First-principles data

[DFT-PBE] orthorhombic Si3TiO8 (space group #65): calculated band gap = 2.1 eV